Simulation summary

beta-Si3N4, defect pair of P substituting for Si and H in an interstitial position (P_Si–H_i), net spin moment: 0 μB for charge 0, 1 μB for charge -1
functional: DD-r2SCAN
remark: it has rearranged away from the named sites; one charge is never the lowest (negative U)
configuration-coordinate difference ΔQ between the q = 0 and q = -1 equilibrium geometries: 3.14 amu^½ Å
maximum atomic displacement between charge states 0 and -1: 0.46 Å

monoclinic HfO2, defect pair of H in an interstitial position and N in an interstitial position (H_i–N_i), M_tot = 1 μ_B at q = -1, M_tot = 0 μ_B at q = -2, metastable state at q = -2
functional: HSE
remark: one charge is never the lowest (negative U); the same atoms are lower as another defect
configuration-coordinate difference ΔQ between the q = -1 and q = -2 equilibrium geometries: 3.88 amu^½ Å
maximum atomic displacement between charge states -1 and -2: 0.28 Å

diamond cubic Si (Fd-3m), Pt on Si's site next to interstitial Na, net spin 1 μB at charge 0 and 0 μB at charge -1
functional: DD-r2SCAN
remark: the spin is unsure
configuration-coordinate difference ΔQ between the q = 0 and q = -1 equilibrium geometries: 1.77 amu^½ Å
maximum atomic displacement between charge states 0 and -1: 0.10 Å

4H-SiC, vacancy on the C sublattice (V_C), at the k site of C, total magnetic moment 0 μ_B for q = +2 and 1 μ_B for q = +1
functional: HSE
configuration-coordinate difference ΔQ between the q = +2 and q = +1 equilibrium geometries: 1.64 amu^½ Å
maximum atomic displacement between charge states +2 and +1: 0.17 Å

wurtzite GaN (P63mc), vacancy of N, net spin 0 μB at charge +3 and 1 μB at charge +2
functional: HSE
remark: one charge is never the lowest (negative U)
configuration-coordinate difference ΔQ between the q = +3 and q = +2 equilibrium geometries: 3.84 amu^½ Å
maximum atomic displacement between charge states +3 and +2: 0.22 Å